HSE run on 4H-silicon carbide (P63mc, hexagonal), oxygen–phosphorus defect pair (O_i–P_Si) (remark: shallow levels aren't counted) finished: maximum stable charge = 1 e, most negative stable charge state = -1 e
HSE run on h-boron nitride, aluminum–aluminum defect pair (Al_B–Al_B) (remark: shallow levels aren't counted) finished: maximum stable charge = 1 e